crystal	space group	system	theory	remark	result	expt.
TaNbSb2	Imm2	-	PBE	doubtful	G_VRH 55.28 GPa; Hill-averaged Young's modulus 145.4 GPa; Hill-averaged Poisson ratio 0.315; longitudinal sound velocity v_l (polycrystalline) 4.520 km/s; polycrystalline transverse sound velocity 2.347 km/s; Debye temperature from elastic constants 281.7 K	-
MnFeCoNi₅	Pmmm	-	SevenNet-0 (machine-learned potential)	-	enthalpy of formation 0.0 eV atom⁻¹	-
In4As3Sb	Cm	-	PET-OMAD-S (machine-learned potential)	-	V/N 30 Å³ per atom	-
BaLa2ZrO6	P21/c	-3% uniaxial strain along [010], other dimensions held	PBEsol	-	strain energy per atom 6.902 meV/atom; axial stress under uniaxial loading (tensile positive) -4.042 GPa	-
W₂Ir₃Cu₃	P4̄m2	at 15 GPa	PBEsol	-	lattice parameter a 3.704 angstrom; length of lattice vector c 7.546 angstrom; density ρ 18.20 g/cm^3; average nearest-neighbor distance ⟨d_NN⟩ 2.596 angstrom; average W-site bond length (12 nearest neighbors) 2.636 angstrom	-
ordered Sc₀.₅Ga₀.₅N	P3m1	+2% biaxial strain in the (11-20) plane	PET-OMAD-S (machine-learned potential)	-	strain energy per atom 7.913 meV/atom; mean in-plane stress (negative in compression) 4.972 GPa	-
AlN	-	-	PW91	-	G_VRH 122.5 GPa; Hill-averaged Young's modulus 303.9 GPa; energy difference ΔE with respect to the zincblende phase -21.49 meV/atom; Hill-averaged Poisson ratio 0.241; Vickers hardness (empirical model) 18.50 GPa	shear modulus = 127 GPa (ceramic, hot pressed, 1% porosity), Young's modulus = 330 GPa (substrate ceramic), Poisson's ratio = 0.25 (ceramic, 298 K), Knoop hardness = 1200 kgf/mm², or 11.77 GPa (ceramic, 100 g load)
HfSnSi₂O₈	P2	+2% biaxial strain in the (010) plane	PBE	-	maximum distance from Si to its first-shell neighbors 1.939 angstrom; strain perpendicular to the (010) plane -1.908 %	-
AlB₂As₃	P3̄m1	at 0.5 GPa	LDA	-	V/N 16 Å³ per atom	-
In₄Ga₂N₃As₃	Cm	-	PBEsol	-	density ρ 6.178 g/cm^3; average nearest-neighbor distance ⟨d_NN⟩ 2.238 angstrom; lattice parameter a 17.07 angstrom; unit-cell edge length b 3.862 angstrom; length of lattice vector c 7.220 angstrom; ∠(a, c) of the conventional cell 102.2 °	-
Sr₂VReO₆	Fm3̄m	-	AM05	-	net magnetic moment μ 0.0 Bohr magnetons per atom	-
TiSiN2O	Cc	at 8 GPa	r2SCAN	-	lattice parameter a 9.310 angstrom; unit-cell edge length b 5.515 angstrom; length of lattice vector c 4.885 angstrom; density ρ 3.177 g/cm^3; average nearest-neighbor distance ⟨d_NN⟩ 1.694 angstrom; shortest O–neighbor distance in the first coordination shell 1.619 angstrom	-
Hf₃NbSe₈	-	two-dimensional crystal	r2SCAN	-	calculated bandgap energy 0.0 eV	-
CsCuSnN2	P-4m2	-	PET-OMat-S (machine-learned potential)	-	V/N 21 Å³ per atom	-
Li₈RhO₆	P6₃cm	-	LDA	doubtful: the k-mesh, or the interpolation on it, may be too coarse	N(E) within ~0.4 eV of E_F 0.128 states/eV per atom	-
TiSnS₄	-	two-dimensional crystal, +2.4% biaxial strain in its plane	r2SCAN	-	electron affinity χ 6.4 eV	-